First-principles data

Crystal	System	Theory	Remark	Isotropic component of the ¹H hyperfine tensor [MHz]	¹H dipolar hyperfine coupling T (A∥ = a_iso + 2T) [MHz]	Site spin magnetisation (Voronoi-cell integration) [electrons]	Atomic s spin population ρ_s (PAW sphere) [electrons]
baddeleyite-type HfO₂	In_Hf–Hᵢ complex, charge -1, spin 1/2, about C1 symmetry, nucleus: H with 1 O at 0.98 Å and 1 Hf at 2.38 Å, part of the defect, 2.38 Å from the atom with the most spin	HSE06	this charge is never the stable one	7.43	2.01	0.011	0.002